the gas-phase dissociative electron attachment e⁻ + SiMe2(nPr) → SiMe(nPr)⁻ + CH3 was studied in B2GP-PLYP-D3(BJ)//ωB97X-D3(BJ) (remark: not checked against measurements), where its thermodynamic threshold (T = 0 K) equals 2.21 eV.
Within ωB97M-V//ωB97X-D3(BJ), the gas-phase dissociative ionization e⁻ + HfCp2F2 → HfCpF2 + Cp⁺ + 2 e⁻ (remark: not checked against measurements) is found to have a thermodynamic threshold (T = 0 K) of 12.37 eV.
the gas-phase dissociative electron attachment e⁻ + CuCp(CNMe) → CuCp + CNMe⁻ (as loosely held pieces) (CNMe: methyl isocyanide) was studied in ωB97M-V//ωB97X-D3(BJ) (remark: not checked against measurements; far from the other functionals), where its thermodynamic threshold (T = 0 K) equals 2.24 eV.
the gas-phase dissociative ionization e⁻ + NO → N⁺ + O + 2 e⁻ was studied in r²SCAN-D4//ωB97X-D3(BJ) (remark: not checked against measurements), where its thermodynamic threshold (T = 0 K) equals 21.26 eV.
the gas-phase dissociative ionization e⁻ + VCl3(NHMe) → VCl2(NHMe)⁺ + Cl + 2 e⁻ was studied in r²SCAN-D4//ωB97X-D3(BJ) (remark: not checked against measurements; the double hybrid and the other functionals disagree), where its thermodynamic threshold (T = 0 K) equals 11.58 eV.
gas-phase dissociative attachment (e + MoCl(CO)2 → CO + MoCl(CO)⁻) was studied in CCSD(T)//ωB97X-D3(BJ) (remark: not checked against measurements; a ground state's spin is unsure), where its thermodynamic threshold (T = 0 K) equals -0.25 eV.
the gas-phase dissociative electron attachment e⁻ + GaBr3(NHMe2) → GaBr3⁻ + HNMe2 was studied in r²SCAN-D4//ωB97X-D3(BJ) (remark: not checked against measurements), where its thermodynamic threshold (T = 0 K) equals -0.60 eV.
Within ωB97M-V//ωB97X-D3(BJ), the gas-phase ion-pair formation e⁻ + SiBr(OMe)2 → SiBr(OMe)⁻ + OCH3⁺ (rearranged) + e⁻ (remark: not checked against measurements) is found to have a thermodynamic threshold (T = 0 K) of 9.36 eV.